Boltzmann equation in r2SCAN, with Cd's mass set to 200.6 run on Mg₁₄CdZnO₁₆ (P4/mmm), temperature: 300, grain: 20, mass of: Cd, mass: 200.6 finished: average lattice thermal conductivity at 300 K (BTE, r2SCAN) with the atomic mass of one element changed = 12.89 W m⁻¹ K⁻¹, lattice thermal conductivity along the most conductive direction at 300 K (BTE, r2SCAN, atomic mass of one element changed) = 13.68 W m⁻¹ K⁻¹, lattice thermal conductivity along the least conductive direction at 300 K (BTE, r2SCAN, one element's atomic mass modified) = 12.49 W m⁻¹ K⁻¹, ratio of maximum to minimum directional lattice thermal conductivity at 300 K from the Boltzmann transport equation with r2SCAN and an altered atomic mass for one element = 1.10, isotopically pure average lattice thermal conductivity at 300 K (r2SCAN, BTE, one element's mass changed) = 13.39 W m⁻¹ K⁻¹, r²SCAN BTE mode-averaged phonon linewidth normalized by frequency at 300 K with mass substitution on one element = 1.39 %
r2SCAN+rVV10 run on double perovskite LiBa2ReO6 (Fm-3m) finished: mass density = 7.10 g/cm^3, decomposition energy ΔE_d (compound minus competing phases) = -99 meV per atom, crystal binding energy relative to isolated atoms = 5.77 eV/atom
r2SCAN with the coupling to phonons run on LiZr3In4 (I4/mmm), spin-orbit: if heavy finished: electronic heat capacity coefficient calculated with r2SCAN, after any correction for spin-orbit interaction = 13.63 mJ/(mol K²)
r2SCAN meta-GGA run on pyrite-type nickel diphosphide finished: magnetic moment per atom = 0.00 μB per atom
r2SCANh run on InGa₂Te₃ (C2/m) finished: magnetic moment per atom = 0.00 μB per atom
r2SCAN meta-GGA run on LiSc₅In₃ (P6₃/mcm) (remark: the magnetic order is undecided) finished: maximum local magnetic moment = 0.26 μ_B, magnetisation μ_0M = 0.00 T, spin polarization ratio at the Fermi energy (absolute value) = 0.00 %, energy by which FM order is favored over the best competing order = 0.0 meV per magnetic atom
Meep, on r2SCAN+rVV10 with the gap of HSE06 run on silicon(IV) sulfide (P2₁/c) finished: flat-lens zone efficiency η under 532 nm illumination = 41.9 %
r2SCAN meta-GGA run on CaRhBi₂ (P4/nmm) finished: atomic volume = 25.9 A^3/atom
AMSET without the carriers' screening of phonons (r2SCAN's bands fitted to HSE06's, with spin-orbit coupling) run on Cd₂Sn₂AsP₃ (C2) finished: hole mobility at 300 K (AMSET) = 265 cm2/V·s, (S²σ)_max for hole doping (AMSET, T = 300 K) = 17.2 μW/(cm K²), Seebeck coefficient calculated with AMSET at 300 K and a hole concentration of 10¹⁹ cm⁻³ = 237 uV/K, p-type zT_max at 300 K for an assumed κ_lat = 0.30, AMSET hole mobility along the second-best axis at 300 K = 224 cm2/V·s, polar optical phonon scattering rate of holes in the pure crystal at 300 K = 15.5 per ps
r2SCAN+rVV10 run on rhombohedral boron monosulfide finished: mass density = 2.60 g/cm^3, decomposition energy ΔE_d (compound minus competing phases) = -42 meV per atom, crystal binding energy relative to isolated atoms = 5.15 eV/atom
G₀W₀@r2SCAN (with r2SCAN's spin-orbit coupling added) run on SiAs₄Se₈ (F4̄3m) finished: theoretical E_g^dir (G0W0+SOC) = 1.68 eV, theoretical G₀W₀+SOC gap difference E_g(direct) − E_g(fundamental) = 0.63 eV
r2SCAN meta-GGA run on Y₄ZnGa₃ (Imm2) finished: rms Fermi velocity = 3.44 10⁵ m/s, plasma frequency ω_p along a = 3.87 eV, unscreened plasma frequency along b = 2.35 eV, plasma energy along the c direction = 1.46 eV